DFT results

Q: What does optB88-vdW//r2SCAN+rVV10 give for the reaction HfCl4 → HfCl3* + Cl* at a full inhibitor layer of thiophene (bound by thiophene → C4H4S*; 2.7 per nm²), less one molecule per cell, on clean W(110) (in-plane cell area 1.48 nm²) (remark: not checked against measurements; an unconfirmed saddle)?
A: The apparent barrier (transition state vs. separated reactants) is -1.58 eV, the E$_{a}$ from the adsorbed state is 0.71 eV and the ΔE‡ shift of the TS level by the inhibitor (inhibited − uninhibited, best site on each) is 0.86 eV.

Q: What does DFT-r2SCAN give for H interstitial in low-density amorphous InGaZnO$_{4}$ (5.24 g/cm³) (charge -1, hydroxyl O bonded to In at 2.22 and 2.30 Å, next O at 1.91 Å from H) (remark: a learned potential made the glass; this method's wavenumbers just missed their lab check)?
A: The harmonic O-H stretching frequency is 3358 1/cm, the O-H bond length is 0.985 Å and the Bader charge on H is 0.60 e.

Q: What does DFT-r2SCAN give for vacancy-mediated migration of Fe in TiSi$_{2}$ (titanium disilicide) (space group Fddd, No. 70) (substitutional on the Ti site, paired with a Ti vacancy, a < b < c setting, chemical potentials limited by the elemental phases or spontaneous vacancy formation, competing compounds neglected) (remark: this method missed its lab check; an upper bound; a lower path may be missing; diffusion in real samples may be far faster)?
A: The E$_{a}$ for diffusion, equilibrium c$_{v}$, Ti-rich is 7.68 eV and the E$_{a}$ for diffusion, equilibrium c$_{v}$, Si-rich is 6.09 eV.

Q: What does r2SCAN ΔSCF on r2SCAN+rVV10 geometries give for an N atom (bonded to 2 C and Al; one of 3 alike) of intact adsorbed Al(NMe2)3 on Ru(0001), with a quarter layer of O in hcp hollows (2×2) (coverage 0.99 per nm²) (remark: not checked against measurements)?
A: The core-level N 1s binding-energy shift (relative to N bonded to 2 C and Al in gaseous Al(NMe2)3, after adding the adsorbate-free surface's work function) is -0.60 eV, the initial-state part of the N 1s shift (relative to N bonded to 2 C and Al in gaseous Al(NMe2)3, after adding the adsorbate-free surface's work function) is 1.58 eV and the final-state (screening) part of the N 1s shift (relative to N bonded to 2 C and Al in gaseous Al(NMe2)3, after adding the adsorbate-free surface's work function) is -2.18 eV.